reaction Ti(CH3)2Cp2(g) + 4 SiH3Cl(g) → TiSi2(s) + 2 SiCl2(g) + 5 C2H4(g) + 2 CH4(g)
functional: CCSD(T) with measured sublimation enthalpies and rev-vdW-DF2's formation energy of the solid
enthalpy of reaction at 298 K: 1.34 eV

the reaction NiCp2(g) + 10 HCOOH(g) → Ni(s) + 20 CO(g) + 15 H2(g)
functional: ωB97M-V with measured sublimation enthalpies
remark: this method missed its lab check
enthalpy of reaction at 298 K: 13.79 eV

reaction Co(EtCp)2(g) + 5 CH3CH(CH3)OH(g) → Co(s) + 5 CH3C(CH3)O(g) + 7 C2H4(g)
functional: ωB97M-V with measured sublimation enthalpies
remark: this method missed its lab check
enthalpy of reaction at 298 K: 4.52 eV

the reaction Ir(hfac)(CO)2(g) + 10 O3(g) + 5/2 H2(g) → Ir(s) + 7 CO2(g) + 10 O2(g) + 6 HF(g), hfac: hexafluoroacetylacetonate
functional: ωB97M(2) with measured sublimation enthalpies
remark: the same calculation in ωB97M-V missed its lab check
enthalpy of reaction at 298 K: -43.49 eV